DFT results

reaction Al(C2H5)3* + Ti(N(CH3)2)2Cl2* → Al(C2H5)3Cl* + Ti(N(CH3)2)2Cl* on Al-terminated γ-TiAl(110) by rev-vdW-DF2 (remark: this method missed its lab check; close to its periodic image, so may depend on the cell's size; further bonds break past the saddle) => reaction barrier referenced to the separately adsorbed reactants 0.88 eV
CH3* + O* → CH2* + OH* step on the (111) surface of Mo by r2SCAN+rVV10//rev-vdW-DF2 (remark: the same calculation in rev-vdW-DF2 missed its lab check) => reaction barrier referenced to the separately adsorbed reactants 1.12 eV